At the r2SCAN + spin-orbit coupling level, BaAuScTe3 in No. 62 shows a valence-band spin splitting of 0.00 meV, a VB spin-splitting coefficient α of 0.00 eV Å, a spin splitting Δ_CB of 0.00 meV and a spin-splitting parameter α of the conduction band of 0.00 eV Å.
At the r2SCAN + spin-orbit coupling level, CsTlTe in No. 12 shows a valence-band spin splitting of 0.00 meV, a VB spin-splitting coefficient α of 0.00 eV Å, a spin splitting Δ_CB of 0.00 meV and a spin-splitting parameter α of the conduction band of 0.00 eV Å.
According to r2SCAN + spin-orbit coupling, spinel Hf3N4 has a valence-band spin splitting of 0.00 meV, a VB spin-splitting coefficient α of 0.00 eV Å, a spin splitting Δ_CB of 0.00 meV and a spin-splitting parameter α of the conduction band of 0.00 eV Å.
At the r2SCAN + spin-orbit coupling level, Sc2Ti2O7 in No. 12 shows a valence-band spin splitting of 0.00 meV, a VB spin-splitting coefficient α of 0.00 eV Å, a spin splitting Δ_CB of 0.00 meV and a spin-splitting parameter α of the conduction band of 0.00 eV Å.
At the r2SCAN + spin-orbit coupling level, C16H9N3O2 in No. 9 shows a valence-band spin splitting of 0.00 meV and a spin splitting Δ_CB of 0.00 meV.
According to r2SCAN + spin-orbit coupling, Ca2OBrF in No. 12 has a valence-band spin splitting of 0.00 meV, a VB spin-splitting coefficient α of 0.00 eV Å, a spin splitting Δ_CB of 0.00 meV and a spin-splitting parameter α of the conduction band of 0.00 eV Å.
According to r2SCAN + spin-orbit coupling, Rb2ZrCl4F2 in No. 12 has a valence-band spin splitting of 0.00 meV, a VB spin-splitting coefficient α of 0.00 eV Å, a spin splitting Δ_CB of 0.00 meV and a spin-splitting parameter α of the conduction band of 0.00 eV Å.
At the r2SCAN + spin-orbit coupling level, La9AlGe3S21 in No. 146 shows a valence-band spin splitting of 0.00 meV and a spin splitting Δ_CB of 1 meV.
According to r2SCAN + spin-orbit coupling, K2NiF4-type Sr2TiO4 has a valence-band spin splitting of 0.00 meV, a VB spin-splitting coefficient α of 0.00 eV Å, a spin splitting Δ_CB of 0.00 meV and a spin-splitting parameter α of the conduction band of 0.00 eV Å.
At the r2SCAN + spin-orbit coupling level, GeSe2 in No. 72 shows a valence-band spin splitting of 0.00 meV, a VB spin-splitting coefficient α of 0.00 eV Å, a spin splitting Δ_CB of 0.00 meV and a spin-splitting parameter α of the conduction band of 0.00 eV Å.
According to r2SCAN + spin-orbit coupling, CaGa4O7 in No. 15 has a valence-band spin splitting of 0.00 meV, a VB spin-splitting coefficient α of 0.00 eV Å, a spin splitting Δ_CB of 0.00 meV and a spin-splitting parameter α of the conduction band of 0.00 eV Å.
At the r2SCAN + spin-orbit coupling level, BaCa2P2 in P-3m1 shows a valence-band spin splitting of 0.00 meV, a VB spin-splitting coefficient α of 0.00 eV Å, a spin splitting Δ_CB of 0.00 meV and a spin-splitting parameter α of the conduction band of 0.00 eV Å.
According to r2SCAN + spin-orbit coupling, KZn(BH4)3 in No. 146 has a valence-band spin splitting of 3 meV and a spin splitting Δ_CB of 0.00 meV.
At the r2SCAN + spin-orbit coupling level, BaCdSn2F8 in No. 10 shows a valence-band spin splitting of 0.00 meV, a VB spin-splitting coefficient α of 0.00 eV Å, a spin splitting Δ_CB of 0.00 meV and a spin-splitting parameter α of the conduction band of 0.00 eV Å.
According to r2SCAN + spin-orbit coupling, CsK2GaBr4 in No. 63 has a valence-band spin splitting of 0.00 meV, a VB spin-splitting coefficient α of 0.00 eV Å, a spin splitting Δ_CB of 0.00 meV and a spin-splitting parameter α of the conduction band of 0.00 eV Å.
According to r2SCAN + spin-orbit coupling, RbTl(CO3)2 in No. 15 has a valence-band spin splitting of 0.00 meV, a VB spin-splitting coefficient α of 0.00 eV Å, a spin splitting Δ_CB of 0.00 meV and a spin-splitting parameter α of the conduction band of 0.00 eV Å.